When an O atom (bonded to 1 In, 1 Ga and 1 Zn at 1.83 to 2.15 Å) in amorphous InGaZnO4 of low density (4.75 g/cm³) (defect-free, quenched sample 3) is calculated with r²SCAN with semicore states (remark: such values missed their lab check; a learned potential made the glass), the oxygen-17 quadrupolar coupling C_Q is 4.10 MHz.